Calculated properties

At the MACE-MPA-0 (machine-learned potential) level, a P substitutional on N in δ′-Ti₂N in I4₁/amd (1 in 10) shows an energy of substitution of 3.2 eV.